HISS run on orthorhombic Au₃La₃Mg₂Sn (010) surface [Amm2], 6.5 Å thick layer finished: work function = 2.91 eV
PBEsol run on orthorhombic BCrW (100) surface [Immm], 4.6 Å thick layer finished: work function = 4.64 eV
r2SCAN run on tetragonal InLa₂Ni₂ (100) surface [P4/mbm], 11.3 Å thick layer finished: work function = 2.58 eV
HSE06 run on monoclinic Co₂Ge₃ (010) surface [C2/c], 9.9 Å thick layer finished: work function = 4.62 eV
PBEsol run on orthorhombic GeRu₅Sc₆ (001) surface [Immm], 13.5 Å thick layer finished: work function = 4.07 eV
r2SCAN+SOC run on Zr6Ga2Al [P-62m], (10-10) surface, 13.0 Å film finished: work function = 3.66 eV
r2SCAN+SOC run on trigonal In₂Rh₂Sn (101̄0) surface [P3̄m1], 3.8 Å thick layer finished: work function = 4.29 eV
r2SCAN+D3(BJ)-ATM run on TaW4S8Se2 [Cm], sheet, 2 layers finished: work function = 5.73 eV
r2SCAN run on monoclinic NbSi₄Ti (110) surface [C2/m], 10.2 Å thick layer finished: work function = 3.59 eV
HSE06 run on orthorhombic Pt₅Rh (100) surface [Cmmm], 9.7 Å thick layer finished: work function = 5.68 eV
rev-vdW-DF2 run on Co₂SiZn, thin (110)-oriented layer, ~11 Å thick, indexed on the ordered crystal's axes finished: work function = 5.03 eV
r2SCAN+rVV10 run on orthorhombic Co₂Ga₅La (100) surface [Immm], 7.9 Å thick layer finished: work function = 4.43 eV
HSE06 run on tetragonal CuHf₃ (110) surface [P4/mmm], 4.4 Å thick layer finished: work function = 4.02 eV
SG4 run on orthorhombic AsNbNi (001) surface [Pnma], 14.4 Å thick layer finished: work function = 3.91 eV
PBEsol run on tetragonal Au₂GaSrZn (100) surface [I4̄m2], 6.4 Å thick layer finished: work function = 3.58 eV
rVV10 run on monoclinic BrISc [P2₁/m], nanosheet, 1-layer slab finished: work function = 3.50 eV
LDA run on Nb2Te [P4/nmm], sheet, 2 layers finished: work function = 4.06 eV
r2SCAN run on tetragonal CaLaZn (100) surface [I4mm], 5.4 Å thick layer finished: work function = 3.23 eV
r2SCAN run on Hf3O [P6322], (11-20) surface, 8.3 Å film finished: work function = 3.50 eV
HSE03+SOC run on BaScAu [P4/nmm], (100) surface, 12.0 Å film finished: work function = 2.49 eV
LDA run on CaYZn4 [Immm], (100) surface, 4.4 Å film finished: work function = 3.63 eV
HSE06 run on trigonal NiRh₂Zn₃ (101̄0) surface [P3̄m1], 7.2 Å thick layer finished: work function = 4.55 eV
v2-sregTM run on WMo [Amm2], (010) surface, 8.9 Å film finished: work function = 4.84 eV
r2SCAN+D3(BJ)-ATM run on hexagonal Mo₃RbSe₃ (0001) surface [P6₃/m], 6.7 Å thick layer finished: work function = 4.16 eV